Computed values

missing N atom near the interface of a Si2N2O film on Si(001), 1.4 Å into the amorphous Si2N2O from interface 1, at a site bonded to 3 Si by HSE (remark: one site in one model) -> net spin moment, q = 0 1 Bohr magnetons, closest Si–Si distance across the vacancy at charge 0 2.46 angstrom, peak single-atom spin from Hirshfeld population analysis, on Si, in the 0 charge state 0.48 Bohr magnetons
F-decorated V_N near the interface between Si3N4 and the polar GaN surfaces, 1.5 Å into the amorphous Si3N4 from interface 1, the Ga face, (0001), of GaN against Si3N4 by HSE (remark: one site in one model; the defect moves or rebonds away from this site) -> net spin moment, q = +2 0.00 Bohr magnetons, distance from the F atom to its nearest bonded neighbor, Si, in the +2 charge state 1.594 angstrom, q_IAO(F), charge state +2 -0.47 e